DFT results

Calculations on Pb2CdSnTe4 in R3m, no. 160 (at 1 GPa) with DFT-HSE06 yield an a of 4.479 Å, a c of 43.53 Å, a mass density of 7.614 g/cm3, an average nearest-neighbor distance of 3.129 Å, a minimum first-shell coordination distance d_min of Sn of 3.138 Å and a first-shell Sn bond distance (max.) of 3.158 Å.